Calculated properties

* hydroxylated h-La2O3(0001) with 10.0 OH nm⁻², C atom (in C6H18N3Ti; bonded to 3 H and N; one of 6 alike) of the adsorbed product of the step O-H* + Ti(NMe2)4 → O-Ti(NMe2)3* + HNMe2, surface coverage 0.83 nm⁻²: PBEsol ΔSCF on r2SCAN+rVV10 geometries (remark: its lab check passed, but had no case like this; one of several forms of this termination; the surface is metastable, as it has a lower form; the product may have lower forms; a little less sure, as it converged slowly) binding energy E_b of the carbon 1s level with respect to the vacuum level of the surface without adsorbates (calibrated to one measured line) 289.22 eV